aqueous cleavage of the W-O bond of WO₂(OH)-OWO₂OH (a cluster model of WO₃) by oxalic acid, explicit solvation by 3 further H2O, 1 mol dm⁻³ etchant, mechanism in which the metal first coordinates the new ligand by ωB97M-V/SMD//B3LYP-D4 (remark: this method missed its lab check; no saddle was found, so a constrained structure stands in for it; includes the metal's uptake of water; the metal may hold too few waters; forms with a further bridge, which can be much lower, were left out) → electronic energy of the second transition state relative to the separated reactants (W-O forms) -93.4 kJ/mol
the aqueous cleavage of the Ga-O bond of GaCl2(H2O)-OGa(OH)2(H2O) (a cluster model of Ga2O3) by HF with H3O⁺, 3 further explicit waters, etchant at 1 mol/L, its parts already together, a path on which the metal first binds the new group by ωB97M-V/SMD//B3LYP-D4 (remark: this method missed its lab check; no saddle was found, so a constrained structure stands in for it; includes the metal's uptake of water; the metal may hold too few waters; forms with a further bridge, which can be much lower, were left out) → electronic energy of the second transition state relative to the separated reactants (Ga-O breaks) -123.5 kJ/mol